Computed values

The etch step CF4(g) → CF3 (on 1 O) + F (on 1 Hf) (CF4 breaking its C-F bond) on clean a-HfO2 (1.19 nm² supercell) was studied in rev-vdW-DF2//r²SCAN+rVV10 (remark: not checked against measurements; one patch of a glass that a learned potential made), where its reactant adsorption energy before reaction (negative means binding) equals -0.30 eV and its E(product) − E(separated reactants) equals -1.87 eV.

Within rev-vdW-DF2, adsorbed CH2CHCHCCH2 on the Si-terminated (011) facet of PtSi (axes chosen so that b < a < c) is found to have a ΔE_ZPE,ads of 0.08 eV, a Bader charge on the adsorbate (net) of -1.18 e, a change in work function due to adsorption of one adsorbate per 1.58 nm² of -0.39 eV and a highest harmonic wavenumber of the adsorbate of 3094 cm⁻¹.

the gas-phase abstraction TiCpCl3 + H → TiCpCl2 + HCl was studied in transition-state theory with Eckart tunneling on PW6B95-D3(BJ)//ωB97X-D3(BJ) (remark: not checked against measurements), where its log10 of the high-pressure-limit rate constant (cm³ molecule⁻¹ s⁻¹) at 100 °C equals -13.1, its log10 of the high-pressure-limit rate constant (cm³ molecule⁻¹ s⁻¹) at 200 °C equals -12.7, its log10 of the high-pressure-limit rate constant (cm³ molecule⁻¹ s⁻¹) at 300 °C equals -12.4 and its log10 of the high-pressure-limit rate constant (cm³ molecule⁻¹ s⁻¹) at 400 °C equals -12.1.

silicon dangling bond backed by one germanium, one oxygen and one silicon atom near the interface of HfO2/SiO2 on Si0.5Ge0.5(001) strained to the silicon lattice (0.4 Å into the Si0.5Ge0.5 from interface 4, the lower (001) face of Si0.5Ge0.5 against SiO2, total charge 0, reaction: Si• + H2 → Si-H + H) was studied in r2SCAN (remark: one path at one site in one model; the released atom ends up bonded, not free; the same calculation in HSE06 missed its lab check), where its initial-state energy relative to the isolated neutral dangling bond and gas-phase H2 equals -0.18 eV, its E_TS relative to neutral DB + H2(g) equals 0.82 eV and its reaction energy ΔE_r with non-interacting reactants and non-interacting products equals 1.02 eV.

HCl-adsorbed bixbyite Y2O3(111) (3.1 HCl/nm², initially bare) (1.94 nm² supercell) was studied in r²SCAN+rVV10 (remark: a rebuilt layer, which a real surface needn't reach), where its q_O from Bader analysis before modification, averaged over surface O that will bond to 1 added H equals -1.45 e, its ⟨q_Bader⟩ after modification, surface O coordinated by 1 added H equals -1.36 e, its average initial length of the O–Y back bonds left unbroken by the modification, for surface O atoms that bond to 1 added H equals 2.202 Å and its d_bb(O–Y), mean over intact back bonds, after modification, surface O bonded to 1 added H equals 2.424 Å.

an adatom of Y on free-standing monolayer InSe was studied in rev-vdW-DF2 (remark: such values missed their lab check), where its (+2/+1) level relative to the valence band maximum equals -0.33 eV, its (+2/+1) level's depth below the conduction band minimum equals 1.79 eV and its ε(+2/+1) − E_vac equals -6.49 eV.

Within r2SCAN, a Zn atom (bonded to 4 O; 3.67 Å from the defect) at interstitial H (charge -1; as H on metal; nearest metals In at 1.8 Å, In at 2.1 Å, Ga at 3.3 Å, Zn at 3.4 Å and In at 3.6 Å) in a-InGaZnO (In:Ga:Zn = 2:2:1) (remark: not checked against measurements; a learned potential made the glass; usually not the lowest form at this charge; without the cell's charged background, about 0.2 eV higher per unit of positive charge; with the core hole its sign may differ) is found to have a Zn 1s XPS binding energy shift (initial-state approximation) referenced to the mean of all Zn sites in the defect-free film of -0.12 eV and an initial-state ΔBE(Zn 1s) vs. the same atom without the defect of -0.02 eV.

An O atom (neighbours Ga at 1.91 Å (which has 5 O), Ga at 1.92 Å (5 O), Zn at 2.02 Å (5 O); 2.94 Å from the defect) at an O vacancy (charge 0; the missing O was bonded to 2 Ga and 2 Zn; nearest metals Ga at 1.5 Å, Ga at 1.7 Å, Zn at 2.5 Å, Zn at 2.6 Å and Ga at 3.3 Å) in a-GaZnO (Ga:Zn = 5:1) was studied in LAK ΔSCF on r²SCAN geometries (remark: not checked against measurements; a learned potential made the glass), where its O 1s core-level shift (CLS) from the mean O binding energy in the pristine film equals -0.52 eV.